crystal & space group & system & functional & remark & result & experimental value \\
\hline
Rb2Li2MgZnSe4 & C222 & - & mBEEF & - & E_f -1.3 eV per atom & - \\
SrLa2SnO6 & R-3 & -4.5% uniaxial strain along [11-20] & r²SCAN & - & c 14.55 Å; density 6.266 g/cm3; mean nearest-neighbour distance 2.149 Å; min. Sr–1NN distance 2.398 Å; maximum distance from Sr to its first-shell neighbors 2.493 Å; mean lateral strain ε_lat 1.491 % & - \\
BaCuGa & P-6m2 & on the lattice of BaPdGa & r²SCAN & - & mean nearest-neighbour distance 2.868 Å; avg. NN distance at the Cu site (3 neighbors) 2.541 Å & - \\
CsHF & C2/m, No. 12 & -0.75% uniaxial strain along [100] & HSE06 & - & computed direct gap E_g,dir 7.345 eV & - \\
KGeAs & P3m1, No. 156 & - & PBEsol on HSE06 bands+SOC & - & isotropically averaged electron mobility μ_e at room temperature 1673 cm2/V·s; basal-plane component of the electron mobility tensor at room temperature 1927 cm2/V·s; c-axis component of the electron mobility tensor at room temperature 1164 cm2/V·s; isotropically averaged hole mobility (T = 300 K) 134.2 cm2/V·s; μ_h in the basal plane at room temperature 58.01 cm2/V·s; c-axis μ_p at room temperature 286.6 cm2/V·s & - \\
NbNi2 & Cmcm, No. 63 & +1.6% biaxial strain in the (001) plane & r²SCAN & - & density of states N(E) averaged over approximately E_F ± 0.2 eV 0.681 states/eV per atom; E(ε) − E(0) 7.723 meV atom⁻¹; average in-plane stress (σ_xx + σ_yy)/2 (tensile > 0) 5.320 GPa & - \\
CaBiS2Br & C2/m, No. 12 & - & PBEsol & - & computed direct gap E_g,dir 2.178 eV & - \\
In4S5Te & C2/m, No. 12 & - & LC-ωPBE+SOC & - & volume 23 Å³/atom & - \\
B3Al2P4As & R3m & - & r²SCAN & without LO-TO splitting & highest Γ-point phonon frequency 767 1/cm & - \\
LaRhP & I41md, No. 109 & -1.6% uniaxial strain along [110] & r²SCAN & - & lattice parameter a 4.121 Å; c 14.45 Å; density 7.387 g/cm3; mean nearest-neighbour distance 2.627 Å; min. P–1NN distance 2.388 Å; maximum distance from P to its first-shell neighbors 2.404 Å & unstrained LaRhP (I41md): a = 4.185 Å \\
Pt3Cd & P-6m2 & - & LDA & - & volume 15 Å³/atom & - \\
Ti6PdPb & Pm-3, No. 200 & - & LDA & - & E_f -0.3 eV per atom & - \\
AlGa5N6 & R3 & - & PBEsol & - & m_e* 0.20 m0 & - \\
GeHfO3 & P21/m, No. 11 & - & r²SCAN & - & density 7.421 g/cm3; mean nearest-neighbour distance 2.060 Å; lattice parameter a 5.398 Å; b-axis lattice constant 3.320 Å; c 7.801 Å; β (conventional cell) 106.8 deg & - \\
AgCuZnAl & F-43m & - & PBEsol & - & volume 14 Å³/atom & - \\
SrAg2Ga & R-3m & +0.8% uniaxial strain along [1-100] & r²SCAN+D3(BJ)-ATM & - & volume 24 Å³/atom & - \\
TiNiSi & P4/nmm, No. 129 & - & LDA & - & E_f -0.8 eV per atom & - \\
NbH & Cccm & - & r²SCAN & - & density of states N(E) averaged over approximately E_F ± 0.2 eV 0.257 states/eV per atom; mean carrier speed at the Fermi energy 6.548 10⁵ m/s; unscreened plasma energy averaged over polarisation directions 5.755 eV; directionally averaged resistivity–mean free path product 11.32 10⁻¹⁶ Ω m² & - \\
SrAu2Sn2 & I4/mmm & - & PBEsol & without LO-TO splitting & highest Γ-point phonon frequency 146 1/cm & - \\
Ti & P6/mmm & +1.5% uniaxial strain along [0001] & HSEsol & - & computed band gap 0.0 eV & unstrained Ti (hexagonal): band gap = 0 eV (a metal, no gap) \\
AgCdAlTe3 & Cm, No. 8 & - & TM & doubtful & hole effective mass (harmonic mean over directions) 0.658 m0 & - \\
In2SnS & R-3m, No. 166 & - & HSE06 & - & E_f -0.1 eV per atom & - \\
Ti2Hf3WC3 & P3m1 & - & PBEsol+DMFT & - & maximum dynamically screened moment of a d shell in the paramagnetic state 0.109 μB; highest instantaneous on-site magnetic moment of the d electrons 1.569 μB; quasiparticle mass enhancement factor m*/m_b 1.058 & - \\
BiScO3 & R-3, No. 148 & - & r²SCAN+D3(BJ) & without LO-TO splitting & highest Γ-point phonon frequency 582 1/cm & - \\
AlTe & R-3m & +1.5% biaxial strain in the (0001) plane & r²SCAN+D3(BJ) & - & E(ε) − E(0) 3.824 meV atom⁻¹; average in-plane stress (σ_xx + σ_yy)/2 (tensile > 0) 1.275 GPa & - \\
Ba2Au & R-3m, No. 166 & on the lattice of Ba2Pt & PBEsol+SOC & - & density of states N(E) averaged over approximately E_F ± 0.2 eV 0.980 states/eV per atom; mean carrier speed at the Fermi energy 3.436 10⁵ m/s & - \\
Sc3GeO & Pm-3m & - & r²SCAN & - & density 4.595 g/cm3; mean nearest-neighbour distance 2.340 Å; lattice parameter a 4.323 Å; avg. NN distance at the Ge site (12 neighbors) 3.056 Å & - \\
Na2YBiTe3Se & Pm, No. 6 & +2% biaxial strain in the (010) plane & r²SCAN & - & static k value 23 & - \\
LaYGaSn & Amm2, No. 38 & on the lattice of LaYGaAl & PBEsol & - & ρ(300 K) 68 uOhm cm & - \\
Li2ClBr & I-42d, No. 122 & - & LDA & doubtful: it includes the strain energy of another functional's geometry & E_f -1.9 eV per atom & - \\
BaZrAs2O8 & P-3, No. 147 & - & MACE-MPA-0+D3(BJ) (machine-learned potential) & - & softest optical mode frequency at q = 0 (negative if unstable) 59.00 1/cm & - \\
RbCa2Cl5 & Immm, No. 71 & - & PET-MAD-S 1.6+D3(BJ) (machine-learned potential) & - & Voigt–Reuss–Hill shear modulus 15.41 GPa; E_VRH 39.50 GPa; polycrystalline Poisson's ratio ν (Hill average) 0.282; longitudinal wave velocity of the polycrystalline aggregate 4.351 km s⁻¹; transverse sound velocity v_t of the polycrystalline aggregate 2.399 km s⁻¹; θ_D from the mean sound velocity 266.7 K & - \\